Simulation summary

- Nb5ReNi2B6 (Amm2), (100) surface, no spin: r2SCAN surface energy 3.14 J/m2
- BiLa2O2 (Cmce): r2SCAN+rVV10 net magnetic moment 0.00 μB/atom
- Re9C (P-6m2): r2SCAN net magnetic moment 0.00 μB/atom
- RhSCl (P63mc): HSE06 theoretical band gap 2.48 eV
- Mg5N2S2 (P-3m1): r2SCAN+rVV10 density 2.82 g/cm³, energy above competing phases 114 meV/atom, cohesive energy 3.93 eV/atom
- LaSr2O3 (P-3m1): r2SCAN+rVV10 bulk modulus 110 GPa
- Sc5MgS6 (P-3m1): r2SCAN bulk modulus 100 GPa
- Co4MnVGe2 (R-3m): PBEsol mean spin polarisation of a current that phonons alone scatter 100 %, largest spin polarisation along any direction of a current that phonons alone scatter 100 %, size of the mean spin polarisation of a current that phonons alone scatter 100 %, phonon-limited resistivity at 300 K along the best direction 93.89 μΩ cm